DFT results

crystal & system & method & remark & result \\
\hline
α-quartz SiO2 & tin–hydrogen defect pair (Sn_Si–H_i), ground-state configuration in each charge state & r²SCAN & depends on the cell's size; not checked against measurements & pressure coefficient of the (0/-1) charge transition level with respect to the valence band edge 92 meV/GPa; ∂(E_CBM − ε(0/-1))/∂P 1 meV/GPa \\
rhombohedral LaAlO$_{3}$ & Bi-for-Al substitution, minimum-energy configuration at every charge state & HSE06 & rough, as the host's stress is far from linear; not checked against measurements & pressure coefficient of the (+2/0) charge transition level with respect to the valence band edge 36 meV/GPa; ∂(E_CBM − ε(+2/0))/∂P -45 meV/GPa \\